{"compound": "Sr2CaAu", "space_group": "Pnma", "system": "(010) surface, 15.5 Å film", "method": "r2SCAN", "mean distance to the nearest neighbour [Å]": 3.107, "distance between the film's outermost nuclei [Å]": 14.13, "shortest distance between two atoms [Å]": 2.980}
{"compound": "Sr2ScNbO6", "space_group": "P21/c", "system": "(010) surface, 11.4 Å film", "method": "rev-vdW-DF2", "ionization potential [eV]": 6.05}
{"compound": "ZrSnS4", "space_group": "Imma", "system": "(110) surface, 10.3 Å film", "method": "PBEsol", "theoretical smallest direct gap [eV]": 1.103}
{"compound": "rock-salt zirconium mononitride", "space_group": "Fm-3m", "method": "rev-vdW-DF2", "density of states within about 0.4 eV of the Fermi level [states/eV per atom]": 0.327}
{"compound": "La-Pt-Ga compound La2PtGa", "space_group": "P21/m", "system": "(100)-oriented surface, 11.4 Å film", "method": "HSE06", "density of states within about 0.2 eV of the Fermi level [states/eV per atom]": 0.704}
{"compound": "Sc4BiAsSe2", "space_group": "P2/m", "system": "neutral Se-site vacancy (site 2 of 2), 32-atom cell", "method": "r2SCAN", "mean outward shift of the defect site's first shell of neighbours [Å]": -0.021, "largest shift of a host atom [Å]": 0.044}
{"compound": "Sr-Ga-Al compound SrGa2Al", "space_group": "Pnma", "system": "(001)-oriented surface, 17.2 Å film", "method": "PBEsol", "density of states within about 0.2 eV of the Fermi level [states/eV per atom]": 0.331}
{"compound": "manganese beryllium telluride MnBeTe2", "space_group": "Cm", "method": "SCAN+rVV10", "remark": "not the ground state", "net magnetic moment [μB per atom]": 1.25}
{"compound": "titanium platinum antimonide Ti10PtSb5", "space_group": "I422", "system": "neutral Ti-on-Sb antisite defect (next to 10 Ti), 32-atom cell", "method": "LDA", "density of states within about 0.4 eV of the Fermi level [states/eV per atom]": 1.049}
{"compound": "Fr5Br2I3", "space_group": "C2/m", "method": "r²SCAN+D3(BJ)-ATM", "formation energy [eV per atom]": -1.97}
{"compound": "Y-Nb-Fe compound Y3NbFe8", "space_group": "Cm", "system": "neutral Y-site vacancy (next to 12 Fe, 3 Nb and 1 Y), 36-atom cell", "method": "PBEsol", "density of states within about 0.4 eV of the Fermi level [states/eV per atom]": 0.985, "spin polarisation near the Fermi level [%]": -11.76, "net spin moment of the cell [μB]": 33.97, "largest spin moment on one atom [μB]": 1.925}
{"compound": "indium fluoride In2F3", "space_group": "C2/m", "system": "(010)-oriented surface, 6.5 Å film", "method": "HSE06", "ionization potential [eV]": 5.52}
{"compound": "Al5PAsSb3", "space_group": "R3m", "method": "PBEsol", "bulk modulus [GPa]": 61}
{"compound": "rock-salt zirconium monocarbide", "system": "Nb-for-Zr substitution, 1 in 16", "method": "rev-vdW-DF2", "remark": "doubtful: it includes the strain energy of another functional's geometry", "substitution energy [eV]": 0.48}
{"compound": "strontium calcium chromium oxide SrCaCr2O8", "space_group": "I-4m2", "system": "neutral Cr-site vacancy (site 1 of 2), 36-atom cell", "method": "optPBE-vdW", "net spin moment of the cell [μB]": 5.998, "largest spin moment on one atom [μB]": 1.207}
{"compound": "BaAgCuSeS", "space_group": "C2/m", "method": "r2SCAN", "volume [Å³ per atom]": 23.3}
{"compound": "Hf5ZrN4O6", "space_group": "Cm", "system": "neutral Hf-site vacancy (site 3 of 5), 32-atom cell", "method": "r2SCAN", "remark": "doubtful", "largest spin moment on one atom [μB]": 1.087}
{"compound": "cadmium zinc oxide CdZn7O8", "space_group": "Pmm2", "system": "neutral O-site vacancy (site 2 of 5), 32-atom cell", "method": "r2SCAN", "mean outward shift of the defect site's first shell of neighbours [Å]": -0.180, "largest shift of a host atom [Å]": 0.256}
{"compound": "TiSiC2", "space_group": "P-4m2", "system": "(100) surface, 4.8 Å film", "method": "HSE12s", "remark": "doubtful", "work function [eV]": 4.69}
{"compound": "Ga6PAs5", "space_group": "Pm", "system": "Te substituting for As (site 3 of 5), 1 in 10", "method": "HSE06", "remark": "doubtful: it includes the strain energy of another functional's geometry", "substitution energy [eV]": 1.43}
{"compound": "Sc5GeS4", "space_group": "I4/m", "system": "(100)-oriented surface, 8.2 Å film", "method": "optB86b-vdW", "remark": "doubtful: it includes the strain energy of another functional's geometry", "surface energy [J/m²]": 1.14}
{"compound": "Fe-Pt-Pd compound FePt4Pd4", "space_group": "I4/mmm", "system": "(110)-oriented surface, 11.6 Å film", "method": "HSE06", "work function [eV]": 5.09}
{"compound": "HgZn3S3Se", "space_group": "R3m", "system": "neutral Se-on-S antisite defect (site 5 of 6), 48-atom cell, from the pure elements", "method": "r²SCAN+SOC", "remark": "doubtful: it includes the strain energy of another functional's geometry", "formation energy [eV]": 0.21}
{"compound": "potassium tin selenide K2SnSe3", "space_group": "P-1", "system": "neutral K-site vacancy (6-fold site), 36-atom cell", "method": "r²SCAN+rVV10", "remark": "doubtful", "theoretical widest gap near the Fermi level [eV]": 1.229}